DFT results

- ordered LiGa0.5Al0.5O2 (space group I-4, No. 82): PBEsol lowest optical phonon at the zone centre (negative if imaginary) 246.1 cm⁻¹, mean electronic relative permittivity 3.091, mean lattice thermal conductivity at 300 K 21.69 W/(m K), lattice thermal conductivity across the c axis at 300 K 18.69 W/(m K), lattice thermal conductivity along the c axis at 300 K 27.69 W/(m K), mean lattice thermal conductivity at 300 K with a single isotope of each element 22.15 W/(m K)
- V5Pd (space group Cmmm, No. 65), uniaxial strain ε = -0.75% along [001]: PBEsol lowest optical phonon at the zone centre (negative if imaginary) 139.7 cm⁻¹
- BiAsSe (space group C2/m, No. 12): r2SCAN+D3(BJ) lowest optical phonon at the zone centre (negative if imaginary) -25.13 cm⁻¹
- CaRhO6Br (space group P312, No. 149): PBEsol lowest optical phonon at the zone centre (negative if imaginary) 173.0 cm⁻¹
- Y2CuAgSn (space group Amm2, No. 38), at 4 GPa: HSE06 lowest optical phonon at the zone centre (negative if imaginary) 76.78 cm⁻¹
- Ba3CaTa2O9 (space group P-3m1, No. 164), +4.5% shear deformation between [1-100] and [11-20]: r²SCAN lowest optical phonon at the zone centre (negative if imaginary) 38.09 cm⁻¹, mean electronic relative permittivity 4.212, long-wavelength refractive index (mean over directions) 2.052
- La2PtCu (space group Amm2, No. 38): HSE06 lowest optical phonon at the zone centre (negative if imaginary) 69.71 cm⁻¹
- Y2NiP (space group Amm2): SevenNet-0 (machine-learned potential) lowest optical phonon at the zone centre (negative if imaginary) 109.9 cm⁻¹
- PtNi7 (space group Fm-3m, No. 225): PET-OMat-S (machine-learned potential) lowest optical phonon at the zone centre (negative if imaginary) 109.5 cm⁻¹
- ordered Sn0.5Ge2.5C (space group R3m, No. 160), (0001)-plane biaxial strain: +1.5%: PBEsol lowest optical phonon at the zone centre (negative if imaginary) 48.04 cm⁻¹
- LaIrCuZn (space group R3m, No. 160): HSE06 lowest optical phonon at the zone centre (negative if imaginary) 70.41 cm⁻¹
- fluorite-type CoSi2 (space group Fm-3m, No. 225), +6.75% shear deformation between [110] and [001]: r²SCAN lowest optical phonon at the zone centre (negative if imaginary) 320.1 cm⁻¹
- ordered GaP0.5Sb0.5 (space group R3m, No. 160): MACE-MPA-0 (machine-learned potential) lowest optical phonon at the zone centre (negative if imaginary) 38.21 cm⁻¹
- CsZn2BO3Cl2 (space group R32, No. 155): HSE06 lowest optical phonon at the zone centre (negative if imaginary) 36.68 cm⁻¹
- ordered Al0.5Ga0.5Sb0.25As0.75 (space group Pmm2, No. 25), (001)-plane biaxial strain: +0.75%: HSE06 lowest optical phonon at the zone centre (negative if imaginary) 60.90 cm⁻¹
- dolomite-type SrMgC2O6, (0001)-plane biaxial strain: +2%: r2SCAN+D3(BJ) lowest optical phonon at the zone centre (negative if imaginary) 83.74 cm⁻¹, mean electronic relative permittivity 2.622, long-wavelength refractive index (mean over directions) 1.619, birefringence (extraordinary less ordinary index) -0.177